Task: estimate the r²SCAN+U result for Zn2Mn(AsO4)2 [No. 2].
Answer: energy separation to the next valence band of the same spin 1.08 eV

Task: estimate the r²SCAN+U result for Rb3Ce(AsO4)2 [No. 164].
Answer: energy separation to the next valence band of the same spin 2.50 eV and absolute energy difference between the majority- and minority-spin VBMs 2.50 eV